Relaxed structures from a DFT study of Au on Al's site at the Al core of the 90° Shockley partial in AlSb (F-43m)

They can include metastable forms and reference structures, such as a clean host or a free molecule. Learned potentials proposed many of the starting structures, and made any amorphous part.

The defect in the dipole's cell (Al287AuSb288), relaxed in r2SCAN:
576
Lattice="21.3824 -21.4636 0.0156 23.9224 21.4636 -0.0279 0 0 17.4789" pbc="T T T"
Sb 11.961 -11.18 0.021
Sb 19.567 -11.169 0.008
Al 22.096 -10.283 0.004
Sb 22.125 -7.602 0.01
Sb 29.62 -7.608 0.004
Al 9.384 -6.703 0.028
Al 17.088 -6.686 0.001
Al 24.649 -6.703 0.006
Al 32.132 -6.748 0.026
Sb 32.191 -4.071 0.025
Sb 9.297 -4.034 0.043
Sb 24.774 -4.022 0.008
Al 4.198 -3.126 0.001
Al 19.777 -3.125 0.003
Al 27.3 -3.113 -0.001
Sb 20.132 -0.461 -0.006
Sb 3.894 -0.446 0.005
Sb 23.021 3.122 0.002
Sb 38.598 3.09 0.009
Sb 15.649 3.269 0.015
Al 25.559 4.035 0
Al 18.137 4.089 0.016
Sb 33.33 6.648 0.034
Sb 18.208 6.744 0.016
Sb 25.686 6.71 0.003
Al 13.223 7.615 -0.009
Al 20.709 7.62 0.006
Al 28.223 7.595 0.007
Al 35.876 7.576 0
Sb 13.217 10.265 -0.007
Sb 20.732 10.287 0.009
Sb 28.266 10.275 0.001
Al 15.722 11.127 0.034
Al 23.235 11.19 -0.003
Al 30.8 11.166 0.014
Sb 30.775 13.85 -0.005
Sb 23.196 13.866 -0.008
Al 18.187 14.675 -0.008
Al 25.708 14.762 -0.013
Al 20.552 18.315 -0.023
Al 8.673 0.418 0.142
Al 33.305 3.945 0.089
Sb 15.695 13.786 0.077
Al 34.713 -3.275 0.215
Al 15.096 0.684 0.347
Sb 35.247 -0.666 0.734
Al 12.753 0.694 1.461
Sb 37.895 -0.662 1.927
Sb 13.324 -3.895 2.034
Al 13.263 -6.601 2.125
Sb 31.335 -0.499 2.132
Al 26.455 0.465 2.11
Al 42.826 0.477 2.126
Sb 11.947 3.2 2.076
Al 7.076 4.072 2.12
Al 9.472 7.652 2.135
Sb 23.975 21.007 2.122
Sb 18.509 -18.32 2.179
Al 21.03 -17.424 2.175
Sb 20.888 -14.75 2.182
Sb 28.372 -14.728 2.162
Al 15.762 -13.885 2.192
Al 23.404 -13.864 2.175
Sb 15.752 -11.181 2.187
Sb 23.35 -11.187 2.183
Sb 30.827 -11.163 2.175
Al 33.348 -10.352 2.189
Al 18.294 -10.276 2.194
Al 25.859 -10.283 2.183
Al 10.701 -10.248 2.216
Sb 33.337 -7.705 2.192
Sb 18.327 -7.586 2.203
Sb 25.88 -7.608 2.188
Sb 10.717 -7.54 2.21
Al 20.872 -6.702 2.196
Al 28.389 -6.717 2.185
Sb 5.497 -4.007 2.201
Sb 20.999 -4.02 2.203
Sb 28.486 -4.04 2.185
Al 38.26 -3.304 2.188
Al 30.998 -3.175 2.204
Al 8.023 -3.059 2.249
Al 15.967 -3.068 2.171
Al 23.544 -3.114 2.188
Sb 23.891 -0.446 2.17
Al 19.038 0.443 2.231
Al 5.113 0.45 2.233
Sb 4.619 3.107 2.168
Sb 19.3 3.117 2.2
Sb 26.832 3.127 2.173
Al 37.191 3.895 2.191
Al 21.807 4.026 2.196
Al 29.413 3.997 2.182
Al 14.394 4.165 2.166
Sb 37.14 6.613 2.176
Sb 21.929 6.701 2.192
Sb 29.505 6.685 2.185
Sb 14.459 6.805 2.195
Al 16.971 7.615 2.201
Al 24.441 7.613 2.189
Al 32.062 7.559 2.229
Sb 16.979 10.271 2.214
Sb 24.485 10.291 2.185
Sb 32.094 10.264 2.199
Al 19.475 11.164 2.193
Al 27.006 11.19 2.184
Sb 19.435 13.832 2.19
Sb 26.982 13.871 2.176
Al 21.927 14.744 2.177
Al 29.508 14.776 2.182
Sb 21.81 17.419 2.161
Al 24.302 18.331 2.153
Al 35.831 -6.855 2.303
Sb 16.547 -0.45 2.276
Sb 34.539 3.036 2.323
Sb 35.794 -4.203 2.428
Sb 7.697 -0.389 2.457
Al 33.786 0.458 2.658
Sb 12.773 -0.402 3.968
Al 38.919 0.458 4.224
Sb 14.506 -7.52 4.347
Al 12.161 -3.001 4.274
Sb 3.77 -0.47 4.343
Sb 27.573 -0.452 4.338
Sb 41.508 -0.458 4.251
Al 1.253 0.458 4.335
Al 30.083 0.462 4.261
Sb 15.557 3.113 4.324
Sb 8.25 3.259 4.34
Al 41.125 4.032 4.332
Al 10.74 4.132 4.28
Sb 10.723 6.787 4.301
Sb 25.563 17.417 4.343
Al 20.552 18.336 4.338
Sb 22.264 -18.337 4.369
Al 24.765 -17.436 4.369
Sb 17.078 -14.752 4.37
Sb 24.636 -14.765 4.367
Al 19.611 -13.859 4.367
Al 27.134 -13.867 4.362
Sb 11.966 -11.195 4.391
Sb 19.569 -11.178 4.372
Sb 27.078 -11.2 4.367
Al 22.097 -10.29 4.369
Al 29.577 -10.316 4.362
Al 14.49 -10.23 4.367
Sb 29.57 -7.663 4.37
Sb 22.127 -7.61 4.374
Al 32.092 -6.889 4.376
Al 17.07 -6.657 4.391
Al 24.647 -6.705 4.371
Al 9.455 -6.553 4.391
Sb 32.086 -4.254 4.365
Sb 39.487 -4.099 4.4
Sb 17.162 -3.969 4.407
Sb 24.766 -4.027 4.37
Sb 9.484 -3.821 4.397
Al 4.147 -3.139 4.372
Al 19.752 -3.107 4.39
Al 27.287 -3.124 4.365
Al 15.272 0.426 4.435
Al 22.698 0.454 4.4
Sb 23.043 3.121 4.375
Sb 30.663 3.092 4.394
Sb 38.578 3.116 4.354
Al 18.058 4.009 4.374
Al 25.579 4.033 4.363
Sb 33.326 6.636 4.441
Sb 18.172 6.683 4.382
Sb 25.705 6.714 4.367
Al 20.677 7.582 4.374
Al 28.241 7.612 4.366
Al 35.878 7.558 4.373
Al 13.218 7.65 4.374
Sb 13.21 10.298 4.378
Sb 20.714 10.255 4.372
Sb 28.293 10.301 4.364
Al 15.73 11.113 4.406
Al 23.217 11.169 4.37
Al 30.831 11.217 4.374
Sb 15.714 13.761 4.447
Sb 23.179 13.844 4.362
Sb 30.841 13.922 4.361
Al 18.187 14.694 4.384
Al 25.687 14.743 4.357
Sb 20.141 -0.446 4.471
Al 33.291 3.931 4.509
Al 34.508 -3.302 4.606
Al 8.826 0.672 4.709
Sb 34.003 -0.68 5.144
Al 11.178 0.663 5.802
Sb 31.344 -0.669 6.311
Sb 11.92 3.175 6.44
Sb 30.831 -11.17 6.544
Sb 15.773 -11.148 6.549
Sb 5.465 -4.038 6.547
Al 30.951 -3.3 6.538
Sb 37.911 -0.508 6.463
Al 42.775 0.461 6.451
Sb 4.608 3.121 6.541
Al 14.411 4.042 6.519
Sb 14.44 6.71 6.538
Al 9.481 7.635 6.497
Al 27.001 11.171 6.548
Sb 26.967 13.85 6.54
Al 21.921 14.743 6.544
Al 29.49 14.752 6.538
Sb 21.802 17.421 6.528
Al 24.292 18.334 6.525
Sb 23.944 21.01 6.485
Sb 18.474 -18.332 6.552
Al 20.998 -17.433 6.557
Sb 20.869 -14.757 6.559
Sb 28.367 -14.718 6.564
Al 23.387 -13.869 6.557
Al 15.807 -13.838 6.558
Sb 23.336 -11.192 6.559
Al 18.314 -10.267 6.559
Al 25.844 -10.294 6.552
Al 33.34 -10.322 6.577
Al 10.698 -10.243 6.572
Sb 33.333 -7.672 6.586
Sb 18.344 -7.586 6.561
Sb 25.859 -7.623 6.558
Sb 10.707 -7.532 6.572
Al 28.369 -6.754 6.557
Al 35.84 -6.845 6.641
Al 20.886 -6.703 6.562
Al 13.253 -6.595 6.552
Sb 28.436 -4.089 6.558
Sb 21.012 -4.026 6.565
Sb 13.302 -3.886 6.552
Al 38.225 -3.19 6.563
Al 7.977 -3.069 6.556
Al 23.555 -3.12 6.562
Al 15.913 -3.033 6.613
Sb 7.367 -0.452 6.635
Sb 23.908 -0.454 6.584
Al 4.885 0.442 6.568
Al 18.812 0.451 6.64
Al 26.436 0.481 6.55
Sb 19.272 3.106 6.562
Sb 26.813 3.141 6.56
Al 21.793 4.011 6.554
Al 29.377 4.029 6.554
Al 37.29 4.016 6.576
Al 7.076 4.084 6.551
Sb 21.921 6.69 6.557
Sb 29.493 6.709 6.56
Sb 37.202 6.698 6.554
Al 16.944 7.581 6.566
Al 24.437 7.597 6.551
Al 32.045 7.591 6.596
Sb 16.967 10.243 6.587
Sb 24.479 10.275 6.551
Sb 32.087 10.287 6.566
Al 19.469 11.134 6.558
Sb 19.44 13.8 6.554
Sb 35.809 -4.193 6.717
Sb 34.748 3.087 6.697
Sb 16.201 -0.362 6.8
Al 35.479 0.502 7.016
Sb 11.104 -0.428 8.303
Al 11.778 -3.018 8.635
Al 39.16 0.447 8.6
Al 30.347 0.457 8.615
Al 10.743 4.119 8.621
Sb 22.265 -18.339 8.741
Al 24.77 -17.439 8.749
Sb 24.645 -14.761 8.741
Sb 17.079 -14.744 8.748
Al 19.61 -13.851 8.749
Al 27.133 -13.821 8.74
Sb 19.567 -11.169 8.75
Sb 27.095 -11.155 8.74
Al 14.497 -10.252 8.74
Al 22.095 -10.282 8.747
Al 29.603 -10.274 8.727
Sb 14.53 -7.554 8.721
Sb 29.62 -7.607 8.741
Al 24.649 -6.704 8.748
Sb 39.478 -4.127 8.722
Sb 24.775 -4.022 8.749
Al 4.164 -3.131 8.739
Al 27.301 -3.113 8.74
Sb 27.753 -0.452 8.666
Sb 41.665 -0.467 8.68
Al 1.218 0.449 8.738
Al 22.651 0.456 8.746
Sb 8.314 3.108 8.691
Sb 23.016 3.12 8.749
Sb 30.697 3.113 8.711
Sb 38.597 3.088 8.75
Sb 15.64 3.252 8.735
Al 25.555 4.033 8.744
Al 41.123 4.04 8.725
Al 18.128 4.076 8.747
Sb 25.684 6.708 8.744
Sb 10.714 6.771 8.676
Al 13.221 7.611 8.716
Al 20.703 7.611 8.743
Al 28.221 7.595 8.747
Al 35.878 7.574 8.738
Sb 13.216 10.262 8.727
Sb 20.727 10.279 8.746
Sb 28.264 10.275 8.74
Al 23.229 11.181 8.735
Sb 23.186 13.857 8.73
Sb 30.769 13.852 8.732
Al 18.186 14.674 8.731
Al 25.695 14.752 8.725
Sb 25.574 17.427 8.71
Al 20.55 18.314 8.718
Sb 11.963 -11.181 8.759
Sb 22.125 -7.602 8.752
Al 9.368 -6.671 8.755
Al 17.087 -6.684 8.75
Al 32.133 -6.748 8.763
Sb 32.193 -4.071 8.762
Sb 9.267 -3.994 8.759
Sb 17.204 -4.005 8.756
Al 19.772 -3.125 8.755
Sb 3.752 -0.467 8.782
Sb 20.11 -0.46 8.78
Al 8.603 0.41 8.809
Al 33.307 3.945 8.827
Sb 33.331 6.647 8.773
Sb 18.203 6.733 8.75
Al 15.721 11.124 8.77
Al 30.798 11.169 8.752
Sb 15.694 13.784 8.815
Al 34.715 -3.275 8.953
Al 15.044 0.673 9.081
Sb 35.252 -0.665 9.471
Al 12.66 0.699 10.141
Sb 37.898 -0.662 10.669
Sb 13.286 -3.858 10.793
Sb 11.968 3.23 10.78
Sb 18.502 -18.321 10.927
Al 21.02 -17.424 10.929
Sb 20.885 -14.75 10.929
Sb 28.38 -14.734 10.903
Al 15.761 -13.886 10.933
Al 23.401 -13.862 10.927
Sb 15.752 -11.182 10.929
Sb 23.35 -11.185 10.927
Sb 30.831 -11.165 10.906
Al 33.351 -10.351 10.924
Al 18.294 -10.278 10.936
Al 25.858 -10.281 10.929
Al 10.697 -10.243 10.945
Sb 33.338 -7.704 10.929
Sb 18.328 -7.588 10.947
Sb 25.881 -7.607 10.929
Sb 10.707 -7.535 10.93
Al 20.873 -6.704 10.939
Al 28.392 -6.719 10.924
Al 13.247 -6.575 10.871
Sb 5.473 -4.023 10.93
Sb 21.001 -4.023 10.948
Sb 28.489 -4.042 10.923
Al 38.261 -3.304 10.929
Al 31.001 -3.176 10.943
Al 15.934 -3.065 10.922
Al 23.545 -3.116 10.93
Sb 31.339 -0.5 10.869
Sb 23.893 -0.448 10.917
Al 5.083 0.433 10.927
Al 26.457 0.465 10.852
Al 42.81 0.476 10.888
Sb 4.648 3.104 10.905
Sb 19.275 3.112 10.944
Sb 26.832 3.127 10.915
Al 37.191 3.895 10.932
Al 21.789 4.019 10.938
Al 29.413 3.996 10.921
Al 7.119 4.062 10.863
Al 14.408 4.183 10.877
Sb 37.14 6.613 10.916
Sb 21.918 6.694 10.932
Sb 29.505 6.684 10.924
Sb 14.464 6.82 10.925
Al 9.48 7.648 10.858
Al 16.976 7.619 10.934
Al 24.432 7.605 10.929
Sb 24.477 10.282 10.924
Sb 32.092 10.263 10.935
Al 19.477 11.165 10.931
Al 26.998 11.18 10.923
Sb 19.434 13.832 10.93
Sb 26.97 13.859 10.914
Al 21.925 14.742 10.917
Al 29.493 14.765 10.917
Sb 21.805 17.415 10.903
Al 24.295 18.327 10.897
Sb 23.949 21.001 10.905
Al 35.833 -6.854 11.042
Al 7.975 -3.027 10.959
Al 18.951 0.443 11
Al 32.062 7.558 10.967
Sb 16.982 10.274 10.95
Sb 7.645 -0.373 11.14
Sb 16.425 -0.434 11.073
Sb 34.54 3.036 11.063
Sb 35.795 -4.202 11.167
Al 33.789 0.457 11.395
Sb 12.446 -0.313 12.72
Al 12.066 -2.974 13.02
Sb 41.501 -0.458 13.01
Al 30.089 0.462 12.998
Al 38.914 0.458 12.972
Sb 8.421 3.279 13.022
Al 10.843 4.22 12.996
Sb 10.759 6.854 13.036
Sb 22.284 -18.338 13.109
Al 24.793 -17.447 13.102
Sb 17.076 -14.754 13.111
Sb 24.649 -14.773 13.108
Al 19.609 -13.861 13.111
Al 27.148 -13.874 13.104
Sb 11.962 -11.191 13.124
Sb 19.57 -11.181 13.113
Sb 27.084 -11.205 13.109
Al 22.098 -10.291 13.112
Al 29.583 -10.321 13.098
Al 14.486 -10.227 13.103
Sb 29.573 -7.667 13.109
Sb 22.13 -7.612 13.115
Sb 14.5 -7.515 13.082
Al 32.094 -6.89 13.115
Al 17.065 -6.657 13.13
Al 24.649 -6.706 13.112
Al 9.44 -6.579 13.114
Sb 32.088 -4.255 13.104
Sb 39.49 -4.095 13.143
Sb 17.153 -3.968 13.144
Sb 24.772 -4.03 13.109
Sb 9.437 -3.864 13.099
Al 4.155 -3.145 13.106
Al 19.745 -3.109 13.129
Al 27.292 -3.126 13.104
Sb 3.814 -0.472 13.092
Sb 27.582 -0.454 13.074
Al 1.286 0.457 13.091
Al 22.684 0.453 13.135
Sb 15.519 3.13 13.065
Sb 23.034 3.119 13.115
Sb 30.664 3.092 13.133
Sb 38.573 3.116 13.097
Al 18.036 4.005 13.118
Al 25.572 4.029 13.102
Al 41.12 4.031 13.076
Sb 18.161 6.681 13.123
Sb 25.699 6.71 13.106
Al 20.669 7.579 13.114
Al 28.236 7.605 13.105
Al 35.876 7.561 13.11
Al 13.252 7.687 13.112
Sb 13.227 10.327 13.117
Sb 20.711 10.252 13.112
Sb 28.286 10.293 13.102
Al 15.745 11.129 13.145
Al 23.214 11.166 13.109
Al 30.823 11.205 13.111
Sb 23.178 13.843 13.102
Sb 30.828 13.904 13.093
Al 18.194 14.701 13.125
Al 25.688 14.742 13.096
Sb 25.568 17.417 13.084
Al 20.555 18.338 13.082
Sb 20.119 -0.447 13.205
Al 15.057 0.47 13.196
Al 33.291 3.932 13.248
Sb 33.325 6.637 13.18
Sb 15.721 13.774 13.188
Al 34.508 -3.302 13.345
Au 8.842 0.664 13.403
Sb 34.004 -0.681 13.882
Al 10.97 0.783 14.727
Sb 31.345 -0.67 15.051
Sb 37.903 -0.508 15.207
Al 5.078 0.436 15.245
Al 42.793 0.464 15.197
Sb 11.909 3.245 15.21
Al 7.165 4.044 15.234
Al 9.493 7.643 15.239
Sb 23.972 21.013 15.235
Sb 18.482 -18.331 15.291
Al 21.009 -17.436 15.29
Sb 20.875 -14.759 15.298
Sb 28.395 -14.747 15.29
Al 23.394 -13.874 15.293
Al 15.804 -13.839 15.296
Sb 23.34 -11.197 15.298
Sb 30.836 -11.164 15.285
Sb 15.771 -11.15 15.283
Al 18.312 -10.269 15.296
Al 25.848 -10.297 15.29
Al 33.346 -10.318 15.319
Al 10.697 -10.246 15.309
Sb 33.334 -7.669 15.327
Sb 18.346 -7.589 15.295
Sb 25.862 -7.626 15.298
Sb 10.702 -7.537 15.303
Al 28.372 -6.757 15.296
Al 20.887 -6.705 15.298
Al 13.245 -6.591 15.282
Sb 5.469 -4.055 15.285
Sb 28.438 -4.092 15.297
Sb 21.015 -4.03 15.296
Sb 13.283 -3.878 15.264
Al 30.952 -3.301 15.278
Al 8.013 -3.182 15.305
Al 38.224 -3.189 15.304
Al 23.558 -3.121 15.297
Al 15.896 -3.028 15.343
Sb 23.917 -0.456 15.306
Al 26.443 0.48 15.282
Sb 4.681 3.107 15.253
Sb 19.258 3.107 15.302
Sb 26.814 3.14 15.296
Al 21.784 4.01 15.293
Al 29.378 4.029 15.292
Al 37.286 4.018 15.317
Al 14.422 4.058 15.282
Sb 14.44 6.725 15.286
Sb 21.916 6.689 15.297
Sb 29.492 6.708 15.298
Sb 37.198 6.701 15.293
Al 16.947 7.587 15.311
Al 24.434 7.595 15.29
Al 32.044 7.59 15.336
Sb 16.971 10.249 15.329
Sb 24.477 10.273 15.291
Sb 32.085 10.285 15.305
Al 19.473 11.138 15.299
Al 26.999 11.166 15.288
Sb 19.445 13.804 15.295
Sb 26.966 13.845 15.279
Al 21.927 14.747 15.285
Al 29.491 14.736 15.276
Sb 21.811 17.426 15.269
Al 24.305 18.336 15.267
Al 35.842 -6.843 15.382
Sb 7.601 -0.553 15.408
Al 18.777 0.454 15.36
Sb 34.745 3.088 15.438
Sb 35.808 -4.192 15.458
Sb 16.143 -0.349 15.503
Al 35.473 0.503 15.759
Sb 11.154 -0.434 17.151
Al 39.158 0.449 17.337
Sb 14.532 -7.562 17.445
Al 11.8 -3.047 17.379
Sb 27.752 -0.452 17.404
Sb 41.663 -0.468 17.412
Al 30.347 0.457 17.354
Sb 8.319 3.102 17.448
Al 10.74 4.145 17.407
Sb 10.711 6.791 17.434
Sb 22.289 -18.342 17.466
Al 24.8 -17.453 17.454
Sb 24.659 -14.772 17.47
Sb 17.079 -14.743 17.485
Al 19.611 -13.851 17.484
Al 27.146 -13.833 17.46
Sb 27.1 -11.165 17.473
Al 14.498 -10.258 17.473
Al 29.604 -10.275 17.469
Sb 39.48 -4.127 17.461
Sb 17.209 -4.007 17.474
Al 1.309 0.453 17.455
Al 22.666 0.458 17.463
Sb 30.696 3.113 17.45
Al 41.125 4.041 17.461
Sb 25.599 17.441 17.452
